Calculated properties

Formula & Space group & System & Method & Remark & Result \\
\hline
τ-manganese aluminum & - & Ge_Al defect, site fraction 1/16 & r²SCAN & doubtful & net spin moment of the cell 43.31 μB \\
RhHgF6 & R-3 & Rh_i× defect, 32-site supercell & r²SCAN & - & net spin moment of the cell 1 μB; largest spin moment on one atom 0.212 μB \\
Al3GaP2As2 & Amm2 & V_As× defect, 32-site supercell & WC & doubtful & net spin moment of the cell 0.444 μB; largest spin moment on one atom 0.032 μB \\
Hf2PbBaO6 & Amm2 & In_Hf defect, site fraction 1/6 & rVV10 & doubtful: the moment doesn't fit the electron count, so bands are partly filled on this k-mesh & net spin moment of the cell 0.781 μB; largest spin moment on one atom 0.059 μB \\
Sr3V2O8 & R-3m & Ce substituting for Sr (6-fold site), 1 in 6 & vdW-DF2 & - & net spin moment of the cell 1.999 μB; largest spin moment on one atom 1.060 μB \\
NiLa2O4 & Cmce & Pb_La defect, 25% Pb doping & HSE & - & net spin moment of the cell 2.999 μB; largest spin moment on one atom 1.470 μB \\
ScGaAl6N8 & Pm & neutral Al vacancy (site 1 of 6), 32-atom cell & r²SCAN & doubtful: the cell, or its vacuum, may be too small for this result & net spin moment of the cell 1 μB; largest spin moment on one atom 0.574 μB \\
BaP2O4H4 & Ccce & Cu_i× defect, 44-site supercell & r2SCAN+rVV10 & - & net spin moment of the cell 1 μB; largest spin moment on one atom 0.064 μB \\